According to r2SCAN+SOC, K substituting for Sr in Sr2PdAg (P4/mmm) (1 in 16) (remark: doubtful: it includes the strain energy of another functional's geometry) has a substitution energy of 1.01 eV.
According to r2SCAN meta-GGA, K substituting for Ca in CaCu2O3 (Pmmn) (1 in 8) has a substitution energy of 3.62 eV.
At the r2SCAN meta-GGA level, the neutral V_Ir defect in rhombohedral Y₂IrNi₃ (#166) (24-atom cell, from the pure elements) shows a formation energy of 3.15 eV.
At the HSE06 hybrid DFT level, CdGaNO (Pca21) shows a computed band gap of 1.66 eV.
At the DFT (PBEsol) level, the neutral Zrᵢ defect in orthorhombic Zr₂Sn (#62) (24-atom cell) shows a density of states within about 0.4 eV of the Fermi level of 0.819 states/eV per atom.
According to PBEsol+DMFT, the Cr_Si defect (site 3 of 3) in 6H-silicon carbide (1 in 24) has a largest lasting moment of a d shell in the paramagnet of 2.122 μB and a largest instantaneous moment of a d shell of 2.565 μB.
At the r2SCAN+SOC level, the neutral V_Nb defect in tetragonal Ti₂NbPd₉ (#123) (48-atom cell, from the pure elements) (remark: doubtful: it includes the strain energy of another functional's geometry) shows a formation energy of -0.53 eV.
At the r2SCAN meta-GGA level, Pd substituting for Lu in fergusonite LuNbO4 (C2/c) (1 in 4) shows a net spin moment of the cell of 1 μB and a largest spin moment on one atom of 0.609 μB.